Simulation summary

| crystal | method | binding energy [eV] | memory window [V] | log10 of the retention time in s | log10 of the erase time in s |
|---|---|---|---|---|---|
| three-coordinated vacancy in the HfO2 layer of a HfO2 (6 nm)/SiO2 (3 nm) stack | r2SCAN (Freysoldt) | 0.000 | 4.50 | 6.22 | -0.453 |